We ran hybrid DFT (HSE06) on polar orthorhombic (Pca21) ZrO2 with Ce on 9.38% of the cation sites (stress-free, one quasi-random Zr29Ce3O64 cell) (remark: not checked against measurements) and found that its BH is 205 GPa and its Hill-averaged shear modulus is 101 GPa.

When polar orthorhombic (Pca21) ZrO2 with Gd on 3.12% of the cation sites and Ta on 3.12% of the cation sites (stress-free, one quasi-random Zr30GdTaO64 cell) is calculated with r²SCAN+rVV10 (remark: not checked against measurements), the BH is 207 GPa and the Hill-averaged shear modulus is 107 GPa.

When Pca2₁ Hf0.5Zr0.5O2 with Al on 3.12% and Ta on 3.12% of the cation sites (stress-free, one quasi-random Hf15Zr15AlTaO64 cell) is calculated with DFT (PBEsol) (remark: not checked against measurements), the BH is 206 GPa and the Hill-averaged shear modulus is 105 GPa.

We ran r²SCAN+rVV10 on Mg/W co-doped tetragonal ZrO2 (P42/nmc) with 3.12% Mg and 3.12% W on the cation sites (stress-free, one quasi-random Zr30MgWO64 cell) (remark: not checked against measurements) and found that its BH is 178 GPa and its Hill-averaged shear modulus is 64 GPa.

We ran r²SCAN+rVV10 on P42/nmc HfO2 containing 12.5 cation% Al, 6.25 cation% Ge and compensating vacancies on 3.12% of O sites (stress-free, one quasi-random Hf26Al4Ge2O62 cell) (remark: not checked against measurements; the tetragonal cell is distorted, and is tetragonal only on average) and found that its BH is 198 GPa and its Hill-averaged shear modulus is 74 GPa.

When polar orthorhombic (Pca21) ZrO2 with Al on 12.5% of the cation sites and Nb on 12.5% of the cation sites (stress-free, one quasi-random Zr24Al4Nb4O64 cell) is calculated with DFT (PBEsol) (remark: not checked against measurements; uncertain, as one strain is very soft), the BH is 155 GPa and the Hill-averaged shear modulus is 77 GPa.

We ran DFT (r2SCAN) on polar orthorhombic (Pca21) ZrO2 with La on 3.12% of the cation sites, Ga on 3.12% of the cation sites and compensating vacancies on 1.56% of the O sites (stress-free, one quasi-random Zr30LaGaO63 cell) (remark: not checked against measurements) and found that its BH is 187 GPa and its Hill-averaged shear modulus is 98 GPa.

When Ce-substituted polar orthorhombic ZrO2 (12.5% of cation sites) with plane-by-plane dopant filling of adjacent cation planes normal to the Pca2_1 c axis (stress-free, Zr28Ce4O64 cell) is calculated with r²SCAN+rVV10 (remark: not checked against measurements), the BH is 207 GPa and the Hill-averaged shear modulus is 99 GPa.

We ran r²SCAN+rVV10 on P42/nmc ZrO2 containing 6.25 cation% Gd, 6.25 cation% Sc and compensating vacancies on 3.12% of O sites (stress-free, one quasi-random Zr28Gd2Sc2O62 cell) (remark: not checked against measurements) and found that its BH is 188 GPa and its Hill-averaged shear modulus is 57 GPa.

When monoclinic (P21/c) HfO2 with Y on 12.5% of the cation sites and compensating vacancies on 3.12% of the O sites, with the dopants clustered on neighbouring sites (stress-free, Hf28Y4O62 cell) is calculated with r²SCAN+rVV10 (remark: not checked against measurements), the BH is 198 GPa and the Hill-averaged shear modulus is 92 GPa.

When charge-compensated Y/Sc co-doped polar orthorhombic HfO2 (Pca2_1) with Y on 3.12% and Sc on 3.12% of cation sites and vacancies on 1.56% of O sites (stress-free, one quasi-random Hf30YScO63 cell) is calculated with DFT (r2SCAN) (remark: not checked against measurements), the BH is 216 GPa and the Hill-averaged shear modulus is 110 GPa.

When polar orthorhombic (Pca21) HfO2 with Al on 6.25% of the cation sites and compensating vacancies on 1.56% of the O sites, with the dopants filling adjacent cation planes in turn, normal to the polar phase's c axis (stress-free, Hf30Al2O63 cell) is calculated with hybrid DFT (HSE06) (remark: not checked against measurements), the BH is 191 GPa and the Hill-averaged shear modulus is 101 GPa.